Cs2Sr2PAs in P4mm, -0.75% biaxial strain in the (001) plane by WC -> calculated smallest direct gap 1.142 eV